Calculated properties

At the r2SCAN on r2SCAN+rVV10 geometries level, the reaction Si-O + HBr → Si-Br + H-O of one molecule with one Si-O bond in amorphous Hf2Si2O5N2 (at one 1.67 Å bond picked as typical, with the attacked Si bonded to 2 O and 2 N, and the leaving O to 2 Si at an angle of 129° to the bond) (remark: barely checked against measurements; a learned potential made the glass; other bonds change too; probably about 0.2 eV too low, to judge by coupled cluster on molecules; the search is unsure in glasses with a metal; the highest of 2 saddles; includes the molecule's move from another atom, where it may react more easily) shows an activation energy Ea from the lowest-energy pre-reaction state at the bond of 0.11 eV. At the r2SCAN+rVV10 level, the ligand transfer F* + AlCl(CH3)2 → CH3* + AlFCl(CH3), which hands CH3 to a top Al atom (originally bonded to 3 O and 3 F; already with 1 CH3 in place of as many F) on fluorinated α-Al2O3(0001), with 15.3 F per nm² (1.37 nm² cell) (remark: this method missed its lab check on barriers; a lower path may exist; a surface atom is also pulled from its site; other bonds change too) shows an activation energy Ea, referenced to the adsorbed state of 1.80 eV, an energy of the transition state relative to the isolated reactants of 1.34 eV and an Ea,rev (from the adsorbed products) of 0.88 eV. According to RPBE//r2SCAN+rVV10, the reaction O-H* + GeCl4 → O-GeCl3* + HCl (first ligand exchange) on hydroxylated monoclinic HfO2(-111), with 2.3 terminal OH and 2.3 bridging OH per nm² (1.31 nm² cell) (remark: r2SCAN+rVV10 missed its lab check on barriers; other bonds change too; the saddle may be that of another motion) has an energy barrier from an intermediate of 0.99 eV, a ΔE‡ relative to separated reactants of 0.73 eV and an Eb,rev from an intermediate state of 0.61 eV. According to RPBE//r2SCAN+rVV10, the reaction O-Mn(C5H5)* + HCOOH → O-Mn(O2CH)* + CpH (co-reactant's ligand exchange; following O-H* + MnCp2 → O-Mn(C5H5)* + CpH; the grafted Mn is bonded to one O and one OH of the surface) on alpha-cristobalite SiO2 (101) surface, single silanol coverage 4.9 /nm² (1.63 nm² simulation cell) (remark: r2SCAN+rVV10 missed its lab check on barriers; the reference surface isn't in its lowest form; the reference surface relaxed to a lower form; the surface rearranged as it relaxed) has an Ea (relative to the adsorbed state) of 0.19 eV, an apparent activation energy (TS relative to the separated reactants) of -0.04 eV, an activation energy of the reverse reaction starting from the adsorbed products of 0.52 eV and an overall activation energy, largest rise from any state to a later one, with desorption included of 0.19 eV. At the rev-vdW-DF2//r2SCAN+rVV10 level, the etch step (*NH)(*O)SiF2 + HF(g) + H2O(g) → (*O)SiF3···*NH2 + H2O(g) (HF adding across the Si-N back bond, with H2O as the proton's relay; once the site has reacted with 1 HF) on Si2N2O (amorphous, surface groups per nm²: 1.7 NH2, 3.4 OH, 3.4 NH) (initial-state bond distances at the Si site: 1.58 and 1.60 Å to F, 1.62 Å to O, 1.68 Å to N, surface cell of 1.18 nm²) (remark: r2SCAN+rVV10 missed its lab check on barriers; a higher saddle may lie on the way; a lower path may exist; its edge-sharing tetrahedra may be unusually reactive; one patch of a glass that a learned potential made; one site of one small amorphous model; the surface is metastable, as it has a lower form) shows a forward barrier from the adsorbed state of 1.66 eV. According to RPBE//r2SCAN+rVV10, the reaction N-SiH2(NHtBu)* + NH2 → N-SiH2(NH2)* + NHtBu (ligand's substitution by a radical; following N-H* + SiH2(NHtBu)2 → N-SiH2(NHtBu)* + tBuNH2; the grafted Si is bonded to one NH of the surface) on β-Si3N4(0001) with mixed NH2 (6.0 per nm²) and NH (6.0 per nm²) termination (1.50 nm² simulation cell) (remark: not checked against measurements; a barrierless path may exist) has an E_act, greatest rise from an energy minimum to a first-order saddle point of 0.04 eV, an apparent activation energy (TS relative to the separated reactants) of 0.17 eV, a reverse barrier (largest rise from a minimum to a saddle) of 0.52 eV and an overall activation energy, largest rise from any state to a later one, with desorption included of 0.17 eV. According to rev-vdW-DF2//r2SCAN+rVV10, the reaction Cl* + SiH3* → SiH3Cl (ligand's removal by a reducing agent's fragment; following SiH3Cl → SiH3* + Cl*; the grafted Si is bonded to four Ta of the surface) on clean Ta(110) (1.23 nm² simulation cell) (remark: not checked against measurements; no saddle was found) has a ΔE‡ of 3.52 eV. At the r2SCAN+rVV10 level, the reaction GaCl3(g) → GaCl2* + Cl* (dissociative adsorption) at the two atoms of one dimer (bare As and bare As) on clean InAs(001)-β2(2×4) (the dimer is a top one, 2.96 nm² cell) (remark: this method missed its lab check on barriers; a lower path may exist) shows an Ea (relative to the adsorbed state) of 2.04 eV, an apparent activation energy (TS relative to the separated reactants) of 0.29 eV and a reverse activation energy of 0.00 eV. At the HSE06-D3(BJ)//r2SCAN+rVV10 level, the reaction BH3(g) + Cl* → BH2* + HCl(g) (exchange with a surface group; the two bonds swap partners) at a surface Ge atom on chlorine-terminated Ge(111) surface (1.25 nm² simulation cell) (remark: not checked against measurements) shows an Ea (relative to the adsorbed state) of 1.99 eV, an apparent activation energy (TS relative to the separated reactants) of 1.72 eV, an activation energy of the reverse reaction starting from the adsorbed products of 1.59 eV and an overall activation energy, largest rise from any state to a later one, with desorption included of 1.99 eV. At the HSE06-D3(BJ)//r2SCAN+rVV10 with a CCSD(T) cluster correction level, the etch step (*Si)(*SiH)2Si(NH2) + H2O(g) → (*Si)(*SiH)Si(NH2)(OH) + *SiH2 (H2O breaking the Si-Si chain bond) on H/Si(110) at a coverage of one H on every top-layer Si atom (lateral cell size: 1.25 nm²) (remark: r2SCAN+rVV10 missed its lab check on barriers) shows a forward barrier from the adsorbed state of 2.49 eV, an E(TS) − E(separated reactants) of 2.22 eV and a reverse activation energy of 1.89 eV. According to rev-vdW-DF2//r2SCAN+rVV10, the reaction SiH4(g) + H* → SiH3* + H2(g) (exchange with a surface group; the molecule's Si atom gives one of its own H atoms to the leaving group, and takes the surface's) at a surface N adatom on N-adatom 2×2 surface of InN(0001), covered with H (1.30 nm² simulation cell) (remark: not checked against measurements; a higher saddle may lie on the way) has a ΔE‡ (from an intermediate) of 3.34 eV, an apparent activation energy (TS relative to the separated reactants) of 2.03 eV and an activation energy of the reverse reaction starting from the adsorbed products of 2.35 eV. At the r2SCAN+rVV10 level, the etch step *W + *I → WI(g) (the W is an adatom, and takes I from the terrace) on W(110) with a terrace I coverage of 0.9 nm⁻² (in-plane supercell area: 1.13 nm2) (remark: not checked against measurements; a higher saddle may lie on the way; the saddle may be that of another motion) shows a kinetic barrier of 0.69 eV and an Ea,reverse relative to an intermediate of 0.18 eV. According to HSE06-D3(BJ)//r2SCAN+rVV10, the etch step PF3(g) → F (on 1 Ge) + PF2 (on 1 O) (PF3 breaking its P-F bond) on bare rutile GeO2(110) slab (lateral cell size: 1.07 nm²) (remark: not checked against measurements; sensitive to the slab's thickness) has a forward barrier from the adsorbed state of 0.89 eV, an E(TS) − E(separated reactants) of 0.12 eV, a reverse activation energy of 1.55 eV and an overall activation energy (maximum energy increase from any state to any subsequent state) of 0.89 eV. According to r2SCAN on r2SCAN+rVV10 geometries, the reaction Si-C + CH3OH → Si-OCH3 + H-C of one molecule with one Si-C bond in amorphous silicon oxycarbide with 9% C and no H (modelled as Si42C10O64) (at the bond with the lowest transition state found) (remark: barely checked against measurements; the glass is a bond-switching model; probably about 0.2 eV too low, to judge by coupled cluster on molecules) has an activation energy Ea from the lowest-energy pre-reaction state at the bond of 0.81 eV. At the HSE06-D3(BJ)//r2SCAN+rVV10 level, the ligand transfer F* + BCl3 → Cl* + BFCl2, which hands Cl to a top Al atom (originally bonded to 5 F; already with 1 Cl in place of as many F) on 5-fold site of α-AlF3(01-12) (in-plane supercell area: 1.92 nm2) (remark: r2SCAN+rVV10 missed its lab check on barriers; no saddle was found; other bonds change too; the ligand ends on another atom) shows an activation energy Ea, referenced to the adsorbed state of 0.41 eV. At the rev-vdW-DF2 on r2SCAN+rVV10 geometries level, the reaction Si-C + HCl → Si-Cl + H-C of one molecule with one Si-C bond in amorphous SiC:H dielectric whose H atomic fraction is 42% (represented by Si40C44H60) (at the bond with the lowest TS energy found) (remark: barely checked against measurements; the glass is a bond-switching model; probably about 0.2 eV too low, to judge by coupled cluster on molecules; the molecule may have easier ways to react) shows an activation energy Ea from the lowest-energy pre-reaction state at the bond of 0.63 eV. At the RPBE//r2SCAN+rVV10 level, the etch step (*C)3Si• + SF4(g) → (*C)3SiF + SF3(g) (the dangling bond taking F from SF4) on hydrogen-terminated 4H-SiC(0001) with one Si-H bond per top-layer Si atom (lateral cell size: 0.98 nm²) (remark: r2SCAN+rVV10 missed its lab check on barriers; on the hexagonally stacked one of this polytype's two terraces; semilocal DFT tends to lower or remove radicals' barriers) shows a forward barrier from the adsorbed state of 0.29 eV, an E(TS) − E(separated reactants) of 0.45 eV, a reverse barrier height measured from the adsorbed product state of 2.77 eV and an overall activation energy (maximum energy rise from any state to any later state, desorption included) of 0.45 eV. At the r2SCAN+rVV10 level, the etch step F2(g) → 2 F (together on 1 Se) (F2 breaking its F-F bond) on monolayer MoSe2 (lateral cell size: 1.51 nm²) (remark: not checked against measurements; no saddle was found) shows a reaction barrier relative to the initial structure of the pathway of 0.00 eV. According to r2SCAN+rVV10, the reaction TiCl4 → TiCl3* + Cl* (dissociative adsorption) on monolayer MoS2, with one top S in 16 missing (1.40 nm² simulation cell) (remark: this method missed its lab check on barriers; a spin crossing wasn't calculated; the saddle may be that of another motion) has an Ea (relative to the adsorbed state) of 0.85 eV, an apparent activation energy (TS relative to the separated reactants) of 0.37 eV and an overall activation energy, largest rise from any state to a later one of 0.85 eV. According to r2SCAN+rVV10, the reaction O-H* + O-TaCl4* → (O)2TaCl3* + HCl (later ligand exchange; following O-H* + TaCl5 → O-TaCl4* + HCl; the grafted Ta is bonded to one O and one OH of the surface) on a-InGaZnO4 surface with an areal OH density of 6.9 × 10¹⁴ cm⁻² (computational cell spanning 1.16 nm^2) (remark: this method missed its lab check on barriers; a lower path may exist; one patch of a glass that a learned potential made) has a reaction barrier of 0.82 eV, an Ea,rev (from adsorbed products) of 0.09 eV and an overall activation energy (maximum energy increase from any state to any later state, including desorption) of 0.95 eV. At the RPBE//r2SCAN+rVV10 level, the reaction PH2C(CH3)3(g) → PHC(CH3)3* + H* (dissociative adsorption; PHC(CH3)3 goes to the Al atom and H to the As atom) at two bonded surface atoms (bare Al and bare As) on clean (110) surface of AlAs (computational cell spanning 1.36 nm^2) (remark: r2SCAN+rVV10 missed its lab check on barriers) shows a forward barrier from the adsorbed state of 1.41 eV, a ΔE‡ relative to separated reactants of 0.91 eV and a reverse activation energy of 0.61 eV. According to rev-vdW-DF2//r2SCAN+rVV10, the reaction N-H* + Hf(NEtMe)4 → N-Hf(NEtMe)3* + HNEtMe (first ligand exchange) on TiN(111), with a full layer of NH in the places of the next N (0.93 nm² cell) (remark: r2SCAN+rVV10 missed its lab check on barriers; crowded by its periodic images) has an Ea (relative to the adsorbed state) of 1.15 eV, an apparent activation energy (TS relative to the separated reactants) of 0.11 eV and an activation energy of the reverse reaction starting from the adsorbed products of 0.05 eV. According to r2SCAN+rVV10, the reaction O-H* + Ta(NMe2)5 → O-Ta(NMe2)4* + HNMe2 (first ligand exchange) on monoclinic ZrO2(-111) bearing 4.5 bridging OH per nm² (hydroxylated) (computational cell spanning 1.33 nm^2) (remark: this method missed its lab check on barriers) has a forward barrier from the adsorbed state of 0.19 eV, a ΔE‡ relative to separated reactants of -1.33 eV and an Ea,rev (from adsorbed products) of 1.08 eV. At the rev-vdW-DF2//r2SCAN+rVV10 level, the reaction PH3(g) → PH2* + H* (dissociative adsorption; PH2 goes to the Al atom and H to the N atom) at two bonded surface atoms (bare Al and bare N) on clean (11-20) surface of AlN (computational cell spanning 1.07 nm^2) (remark: r2SCAN+rVV10 missed its lab check on barriers) shows a forward barrier from the adsorbed state of 1.16 eV, a ΔE‡ relative to separated reactants of 0.19 eV and a reverse activation energy of 1.43 eV.